r2SCAN gives ZnCaC₂O₆ in R-3 a hole effective mass m_h* harmonically averaged over directions of 2.288 mₑ.
PBEsol predicts that LN-type SnZnO₃ (+2.4% [1-100] uniaxial strain) has a hole effective mass m_h* harmonically averaged over directions of 2.604 mₑ, a strain energy of 4.188 meV/atom and a stress along the uniaxial loading direction (positive for tension) of 5.065 GPa.
HSE06+D3(BJ) predicts that C4H4N8 in P21/c (at 6 GPa) (remark: doubtful) has a hole effective mass m_h* harmonically averaged over directions of 2.119 mₑ.
r2SCAN predicts that Al₅GaInP₇ in R3m (+2% (0001) biaxial strain) has a hole effective mass m_h* harmonically averaged over directions of 0.415 mₑ, a strain energy of 9.779 meV/atom and a mean biaxial stress (tension positive) of 3.588 GPa.
LDA predicts that Zn₂SSe in Cm (+0.5% [100] uniaxial strain) has a hole effective mass m_h* harmonically averaged over directions of 0.358 mₑ.
r2SCAN+rVV10 gives SiC₂O₄ in C2/c (remark: doubtful) a hole effective mass m_h* harmonically averaged over directions of 3.126 mₑ.
rVV10 predicts that C₁₂H₁₆CdN₂O₈ in C2/m (under an applied pressure of 3 GPa) has a hole effective mass m_h* harmonically averaged over directions of 2.779 mₑ.
rev-vdW-DF2 predicts that Sn₃SiS₄Se₄ in P2/m (remark: doubtful) has a hole effective mass m_h* harmonically averaged over directions of 0.609 mₑ.
r2SCAN+rVV10 predicts that naphthalene (C₁₀H₈) (under an applied pressure of 0.5 GPa) has a hole effective mass m_h* harmonically averaged over directions of 2.071 mₑ.
TASK gives Zn₄CdMgSe₆ in P3m1 a hole effective mass m_h* harmonically averaged over directions of 0.535 mₑ.
r2SCAN predicts that InAl6As3Sb4 in R3m has a hole effective mass m_h* harmonically averaged over directions of 0.231 mₑ.
r2SCAN predicts that Bi₂RbCsO₅ in P1 (remark: doubtful) has a hole effective mass m_h* harmonically averaged over directions of 1.245 mₑ.
r2SCAN predicts that TiBa₂OS₃ in Immm has a hole effective mass m_h* harmonically averaged over directions of 0.641 mₑ, a polycrystalline shear modulus in the Voigt-Reuss-Hill approximation of 36.00 GPa, a Young's modulus E in the Hill approximation of 92.66 GPa, a Poisson's ratio (Voigt–Reuss–Hill average) of 0.287 and a longitudinal wave velocity of the polycrystalline aggregate of 5.139 km/s.
rVV10 gives C₄H₁₂CdI₂N₄Se₄ in Fdd2 (remark: doubtful) a hole effective mass m_h* harmonically averaged over directions of 2.082 mₑ.
HSE06 predicts that Mg2HfGeO6 in R3 (remark: doubtful) has a hole effective mass m_h* harmonically averaged over directions of 1.586 mₑ.
r2SCAN predicts that CdKCO₃Cl in P-6m2 (remark: doubtful) has a hole effective mass m_h* harmonically averaged over directions of 4.963 mₑ.
r2SCAN predicts that Ge₃Si₃C₈ in R3m has a hole effective mass m_h* harmonically averaged over directions of 0.511 mₑ.
TASK predicts that ZnSrS₂O₈ in P-3 (remark: doubtful) has a hole effective mass m_h* harmonically averaged over directions of 2.055 mₑ.
r2SCAN+D3(BJ)-ATM gives SnTi₂Ca₂O₈ in C2/m (uniaxial [001] strain of +3%, laterally clamped) a hole effective mass m_h* harmonically averaged over directions of 2.607 mₑ, a strain energy of 9.353 meV/atom and a stress along the uniaxial loading direction (positive for tension) of 7.667 GPa.
r2SCAN gives Cd₂SrK₂Te₄ in C2/m (-0.8% (010) biaxial strain) (remark: doubtful) a hole effective mass m_h* harmonically averaged over directions of 0.673 mₑ.
rVV10 gives C₁₈H₁₂F₄ in P-1 (+2% [010] uniaxial strain) (remark: doubtful) a hole effective mass m_h* harmonically averaged over directions of 0.566 mₑ.
r2SCAN+D4 gives Hg₃Mg₂SeSTe₃ in C222₁ a hole effective mass m_h* harmonically averaged over directions of 0.428 mₑ.
rVV10 gives C₉H₅N in P-1 ((001) biaxial strain, ε_∥ = +1.5%, ε_⊥ = 0) a hole effective mass m_h* harmonically averaged over directions of 2.748 mₑ, a strain energy of 0.358 meV/atom and a mean biaxial stress (tension positive) of 0.324 GPa.
LAK gives GaInNa₂Te₄ in Amm2 (remark: doubtful) a hole effective mass m_h* harmonically averaged over directions of 1.123 mₑ.
r2SCAN predicts that SrCu6F8 in R-3 (remark: doubtful) has a hole effective mass m_h* harmonically averaged over directions of 5.452 mₑ.
PBEsol predicts that HfSrO₃ in Cmcm (-1% [100] uniaxial strain) has a hole effective mass m_h* harmonically averaged over directions of 2.342 mₑ, a strain energy of 0.559 meV/atom and a stress along the uniaxial loading direction (positive for tension) of -0.811 GPa.
LDA gives GeCl₃F₃Si in C2/m (under an applied pressure of 4 GPa) a hole effective mass m_h* harmonically averaged over directions of 1.262 mₑ.
r2SCAN+D3(BJ) gives C₇H₇ClO₄ in P-1 (under an applied pressure of 1 GPa) (remark: doubtful: two programs disagree under rVV10) a hole effective mass m_h* harmonically averaged over directions of 3.866 mₑ.
AM05 gives GaNa₂H₅ in P4/mmm (remark: doubtful: the gap is so narrow that the bands may be inverted) a hole effective mass m_h* harmonically averaged over directions of 0.754 mₑ.
AK13 gives Zn₂Sb₂O₇ in C2/m (uniaxial [001] strain of +2.4%, laterally clamped) a hole effective mass m_h* harmonically averaged over directions of 3.432 mₑ.
r2SCAN gives RhAgTl₂Cl₆ in Fm-3m (remark: doubtful: two programs disagree under PBEsol) a hole effective mass m_h* harmonically averaged over directions of 2.072 mₑ.
rVV10 gives Al7As4Sb3 in R3 (+2.4% uniaxial strain along [0001]) a hole effective mass m_h* harmonically averaged over directions of 0.171 mₑ, a strain energy of 4.874 meV/atom and a stress along the uniaxial loading direction (positive for tension) of 2.448 GPa.